DFT results

| crystal | space group | experiment | method | remark | magnetization M [μB per atom] |
|---|---|---|---|---|---|
| ordered Mg0.125Zn0.875 | P-6m2, hexagonal | - | r²SCAN | - | 0.00 |
| CsIO2F2 | Pca21, orthorhombic | - | r2SCAN+rVV10 | - | 0.00 |
| Mg2Zr3Bi3 | P63/mcm, hexagonal | - | PBE | - | 0.00 |
| LaNi2Be3Al6 | P6/mmm, hexagonal | - | PBE | - | 0.00 |
| BiPO4 | Cm, monoclinic | - | r²SCAN | - | 0.00 |
| ThCdSbN | P4/nmm, tetragonal | - | HSE06 | - | 0.00 |
| Mo5Re3 | Im-3m, cubic | - | r²SCAN | - | 0.00 |
| Li2In | Cmcm, orthorhombic | - | r²SCAN | - | 0.00 |
| orthorhombic BiNbO4 | - | - | r²SCAN | - | 0.00 |
| ScOI | R-3m, rhombohedral | - | optB86b-vdW | - | 0.00 |
| KNaH2 | I41/amd | - | HSE06+D3 | - | 0.00 |
| Li3Sc(BO3)2 | C2 | - | PBEsol | - | 0.00 |
| LiSrF3 | Pm-3m | - | r²SCAN | - | 0.00 |
| CsScGeCl6 | F-43m, cubic | - | r2SCAN+rVV10 | - | 0.00 |
| Sb2PoSe2 | R-3m | - | r2SCAN+D4 | - | 0.00 |
| TaFeSb | Pnma, orthorhombic | - | r²SCAN | - | 0.00 |
| YbNiN | P42/mmc, tetragonal | - | r²SCAN | the magnetic order is undecided | 0.00 |
| CaAu2 | P6/mmm, hexagonal | - | r²SCAN | - | 0.00 |
| VRuAs | Pnma, orthorhombic | - | r²SCAN | - | 0.00 |
| LuSeF | Cmcm, orthorhombic | - | PBE | - | 0.00 |
| BaTc4P2 | Cmmm, orthorhombic | - | r²SCAN | - | 0.00 |
| PtGaAl | F-43m, cubic | - | PBE | - | 0.00 |
| L12 FePt3 | Pm-3m, cubic | FePt3 (disordered, Fm-3m): saturation moment per atom 1 μB (disordered by plastic deformation, 24.9 at.% Fe) | r²SCAN | - | 0.00 |
| Mo2CuAl2B2 | Cmmm | - | r²SCAN | - | 0.00 |